First-principles data

At the r2SCAN+rVV10 level, the band of the Ge-H stretch of GeH bonded to three Ge (4 modes per cell) at the reacting site after the step S-H* + HfCl4 → S-HfCl3* + HCl on Ge(100)-(2×1), with one SH and one H on each dimer, and every SH on the same side of the row (1.3 nm² cell) (remark: the product may have lower forms) shows a position of the band's lowest-lying mode in the harmonic approximation of 2095 cm^-1 and a highest harmonic frequency in the band of 2115 cm^-1.
According to r2SCAN molecular dynamics, the recoil ejection of N from the surface of single free-standing layer of hexagonal BN (outermost N atom with 3 N-B bonds to the surface, 20.66 eV recoil along the outward surface normal, 4.06 nm² cell, 0 K, single trajectory) has a sphere-integrated magnetic moment on the N after 40.11 fs of 1.72 Bohr magnetons and a sphere-integrated magnetic moment on the N after 51.81 fs of 1.86 Bohr magnetons.
At the BEEF-vdW on rev-vdW-DF2 geometries level, an ordered monolayer of the amine C8H19N (R-NH2 → RNH2*, R = octyl) on bare Cu(110) (5.58 molecules per nm², 1 per cell) (remark: this kind of calculation missed its lab check; such changes were mostly too negative; a thicker slab binds a little more weakly) shows a work-function modification Δϕ due to the coating of -2.64 eV.
At the PBE0-D3(BJ)/SMD//B3LYP-D4 level, aqueous H₂O₂/HCl oxidation of the edge SiH₂-Si bond on an H-terminated Si10 cage representing Si(100) (one-step oxidation by 1 molar preassociated etchant with 3 added explicit waters) (remark: this method missed its lab check; the change with temperature is unreliable) shows a base-10 logarithm of the per-bond Eyring rate in s⁻¹ at 80 °C and a pre-associated etchant concentration of 1 mol L⁻¹ of -7.5.
According to HISS, interstitial O in amorphous In-Ga oxide (In:Ga = 1:1) (at a site where it rests at charge 0 as a peroxide ion, with O bonded to Ga at 1.89 Å, In at 2.21 Å, and O bonded to In at 2.15 Å, Ga at 2.27 Å, In at 2.37 Å, Fermi level at the conduction band minimum, against ½O2) (remark: a learned potential made the glass; not checked against measurements, and a related check on crystals missed; one site in one model) has a defect formation energy E^f[X^q] for q = -2 of -1.94 eV.
At the hybrid DFT (HSE06) level, the Co_{La} defect in A-type lanthanum(III) oxide (charge +1, spin 5/2, about C3v symmetry, nucleus: O with 1 Co at 1.79 Å and 3 La at 2.62 to 2.70 Å, 1.79 Å from the atom with the most spin, mean of 3 alike) shows a Fermi contact hyperfine coupling a_iso of ¹⁷O of -14.0 MHz, an anisotropic ¹⁷O hyperfine coupling constant b (A∥ = a + 2b) of 2.30 MHz, a ¹⁷O NQCC of 2.21 MHz, a ηQ of 0.60, a Voronoi atomic spin population ρ of 0.448 electrons and a Ns↑ − Ns↓ in the atom's PAW sphere of 0.011 electrons.
According to PBEsol (partly with r2SCAN force constants) + T-matrix and Boltzmann transport, the Ir_{Ga} defect in ZB gallium(III) arsenide (1 × 10²⁰ cm⁻³ defects in the +1 charge state, 1 unpaired electron each, at 300 K in the relaxation time approximation, excluding scattering by free carriers) (remark: the same calculation in r2SCAN missed its lab check on dopants that give free carriers; the defect's scattering is probably a little low; leaves out scattering by the defect's spin or reorientation; rough, as its electronic state depends on the k-points) has a phonon frequency at 50% cumulative lattice thermal conductivity of 1.9 THz and a phonon mean free path Λ corresponding to a normalized cumulative thermal conductivity of 50% of 64 nm.
According to r2SCAN+rVV10//rev-vdW-DF2, the reaction Si3H8* → SiH3SiHSiH3* + H* on Si-terminated NbSi2(10-12) precovered with 9.1 Cl per nm² (1.53 nm² cell) (remark: the same calculation in rev-vdW-DF2 missed its lab check on clean surfaces' barriers; the layer has a lower arrangement that the search missed; the barrier may be too high, as the path starts above the reactants' lowest state; the surface itself rearranges; the layer rearranges into a higher form than its reference, and a lower one may exist; the search may have missed a lower arrangement of the layer; may include a further rebuilding of the surface; it binds differently on the clean surface) has a ΔΔE_TS (covered − clean, each vs. gas phase) of 3.13 eV.